First-principles data

| crystal | case | theory | remark | energy of the transition state relative to the gas-phase reactant [eV] |
|---|---|---|---|---|
| the reaction Ru(acac)2(CO)2* → Ru(acac)(CO)2* + acac* on Ru(0001) precovered with 4.4 C2H5 per nm² | 1.59 nm² cell, acac: acetylacetonate | RPBE//rev-vdW-DF2 | the layer rearranges into a higher form than its reference, and a lower one may exist; the search may have missed a lower arrangement of the layer; a lower path may have been missed; any barrier to entering the layer is left out | 4.72 |
| reaction Mo((CH3)3CN)2Cl2* → Mo((CH3)3CN)2Cl* + Cl* on Mo(110) precovered with 5.7 CH3 per nm² | surface cell area 1.75 nm² | RPBE//rev-vdW-DF2 | the saddle has no imaginary mode on a rigid slab | 1.69 |